With OFR2, we obtain for MgZnPb2Br8 (space group C2/m) (remark: doubtful: it includes the strain energy of another functional's geometry) a ΔE_mix vs. P2/m MgPbBr4 and P2/m ZnPbBr4 of 0.593 meV per atom.